According to PBEsol on HSE06 geometries, the hydrogen-vacancy pair (H_i–V_N) in wurtzite aluminium nitride in #186 (charge -1, spin 1/2, about C1 symmetry, nucleus: Al with 3 N at 1.90 to 1.94 Å, 3.07 Å from the atom with the most spin) has an e²qQ/h of ²⁷Al of 3.60 MHz and a N↑ − N↓ in the atom's Voronoi cell of 0.158 electrons.
At the r2SCAN on HSE06 geometries level, a hafnium atom occupying an aluminum lattice site (Hf_Al) in alpha-aluminum(III) oxide (charge 0, spin 1/2, about C3 symmetry, nucleus: Al with 6 O at 1.85 to 1.99 Å, 5.02 Å from the atom with the most spin, mean of 3 alike) shows an e²qQ/h of ²⁷Al of 2.36 MHz and a N↑ − N↓ in the atom's Voronoi cell of 0.002 electrons.